Simulation summary

When rubidium bromide [Pm-3m] (biaxial ε_∥ = -1%, (001) plane) is calculated with HSE06@PBE, the theoretical minimum vertical band gap is 5.846 eV. Measurements on unstrained RbBr (rocksalt, Fm-3m) find a band gap of 7.4 eV.

When YInAlN3 [C2/m] is calculated with HSE06, the theoretical minimum vertical band gap is 2.961 eV.

We ran PBEsol on WMoO6 [Imma] (-1.5% biaxial strain in the (001) plane) and found that its theoretical minimum vertical band gap is 0.149 eV.

When Mg4TeSe3 [P-43m] is calculated with rSCAN, the theoretical minimum vertical band gap is 2.673 eV.

When GeSi3 [P-4m2] is calculated with HSE06, the theoretical minimum vertical band gap is 1.292 eV.

When TiSiO4 [Cmmm] (+1.5% biaxial strain in the (001) plane, other dimensions held) is calculated with GLLB-SC, the theoretical minimum vertical band gap is 2.997 eV.

We ran HSE06 on Ga2AlBAs4 [P3m1] and found that its theoretical minimum vertical band gap is 0.603 eV.

When SnSi2O6 [C2] ([001], [010] shear strain component = +3.6%) is calculated with PBE0@PBE, the theoretical minimum vertical band gap is 6.195 eV.

When Ga3AlP2As2 [Cm] (-0.75% uniaxial strain along [001]) is calculated with PBE+D3(BJ), the theoretical minimum vertical band gap is 1.275 eV.

When a sheet of Sn2S3Se is calculated with HSE06@PBE, the theoretical minimum vertical band gap is 1.909 eV.

When Sc4InN5 [R-3m] is calculated with PBE, the theoretical minimum vertical band gap is 1.403 eV.

We ran LDA on NbOI2 [C2] (-3% uniaxial strain along [001]) (remark: doubtful) and found that its theoretical minimum vertical band gap is 0.586 eV.

When RbLaS2 [R-3m] (under uniaxial strain of -1.6% in the [0001] direction) is calculated with HSE06@PBE, the theoretical minimum vertical band gap is 3.837 eV.

We ran HSE06@PBE on a 2D sheet of germanium monosulfide (at the lattice parameters of GeSe) and found that its theoretical minimum vertical band gap is 2.137 eV.

We ran rev-vdW-DF2 on KLiTa2O6 [R3] (biaxial ε_∥ = +1.2%, (0001) plane) and found that its theoretical minimum vertical band gap is 2.650 eV.

When Ga3Al3P4As2 [Pmm2] is calculated with HSE06@PBE, the theoretical minimum vertical band gap is 2.227 eV.

We ran PBE0@PBE on reidite (zirconium silicate) (biaxial ε_∥ = +2%, (100) plane) and found that its theoretical minimum vertical band gap is 7.145 eV.

We ran HSE06 on Al4P2AsSb [Amm2] and found that its theoretical minimum vertical band gap is 1.374 eV.

When InGaCl2Br2 [C2/m] is calculated with GLLB-SC, the theoretical minimum vertical band gap is 2.978 eV.

We ran r2SCAN on Al8Te4Se3S [P3m1] (biaxial ε_∥ = -1.2%, (0001) plane) and found that its theoretical minimum vertical band gap is 1.893 eV.

When Ga3P2As [P3m1] (+1.6% biaxial strain in the (0001) plane) is calculated with HSE06@PBE, the theoretical minimum vertical band gap is 1.847 eV.

When HfZrTi2O8 [C222] is calculated with PBEsol, the theoretical minimum vertical band gap is 2.240 eV.

When Mg3ZnSe4 [P3m1] (at the lattice parameters of Cd3ZnSe4) is calculated with HSE06, the theoretical minimum vertical band gap is 2.803 eV.

When Ag3Cl2F [I4/mmm] is calculated with HSE06@PBE, the theoretical minimum vertical band gap is 3.807 eV.